Calculated properties

crystal & case & theory & remark & result \\
\hline
substitutional In on the Ge site at the TiGe2(010)/Ge(001) interface & 1.24×10¹⁴ per cm² & r²SCAN & the contact is strongly strained; an idealized interface; this method failed its lab check & energy on the substitutional site in the interior of Ge relative to the main interface site 0.83 eV; substitutional impurity energy in the seventh atomic plane of germanium, referenced to the principal interface site 0.77 eV; energy at the substitutional site in the third Ge atomic layer relative to the main interface site 0.40 eV; site energy when replacing a host atom in the second germanium atomic layer, with the main interface site taken as zero 0.00 eV; substitutional impurity energy in the first atomic plane of germanium, referenced to the principal interfacial site 0.06 eV; substitutional impurity energy on the germanium site in the bulk region of TiGe2, referenced to the principal interface site 0.54 eV \\
Hg0.625Mg0.375S0.5Te0.5/MgS0.5625Te0.4375 on GaSb(001) & - & HSE06 with spin–orbit coupling & - & conduction band offset ΔE_c (positive if lower in Hg0.625Mg0.375S0.5Te0.5) 1.549 eV; valence band offset ΔE_v (positive if lower in MgS0.5625Te0.4375) 0.519 eV; calculated band gap of Hg0.625Mg0.375S0.5Te0.5 0.871 eV; calculated band gap of MgS0.5625Te0.4375 2.939 eV \\
4H-SiC channel with an a-Zr0.8Y0.2O1.9 dielectric & - & r²SCAN & a learned potential made the glass & volumetric mass density of the gate dielectric 5.352 g cm⁻³; optical dielectric constant of the insulator 4.465 \\
FeNi3 contact on diamond(100) & - & r²SCAN & - & interfacial energy per unit area (γ_int) 3.54 J/m² \\